Task: estimate the GW (G₀W₀@HSE06) result for In2HfSiO7 (Cm) (ε = +1.6% along [001], all other strain components zero).
Answer: calculated energy band gap 5.17 eV

Q: What does r²SCAN50 give for In8P3Sb5 (Cm) (Cm order with 42% unlike pairs)?
A: The calculated energy band gap is 2.32 eV.

Task: estimate the HSE06 result for TiFe6Ge4Si2 (P6/mmm) (+3% uniaxial strain along [1-100], other dimensions held).
Answer: calculated energy band gap 0.00 eV

Task: estimate the LDA result for SnClF3 (Cmcm) (P = 4 GPa).
Answer: calculated energy band gap 1.64 eV